| compound | space group | case | method | remark | isotropic component of the ¹⁷⁷Hf hyperfine tensor [MHz] | axial part (A∥ − A_iso)/2 of the ¹⁷⁷Hf hyperfine tensor [MHz] |
|---|---|---|---|---|---|---|
| orthorhombic HfO2 | Pca2_1 | complex of a Mg-on-Hf substitution and a N-on-O substitution, charge +2, spin 1/2, on the O site with 3 Hf at a mean 2.10 Å, about C1 symmetry, nucleus: Hf with 6 O at 2.05 to 2.22 Å and 1 N at 2.31 Å, 2.31 Å from the atom with the most spin | DD-PBE0 on HSE06 geometries | the electron may be partly the host's own; the isotropic part lacks core polarization | -7.02 | 1.12 |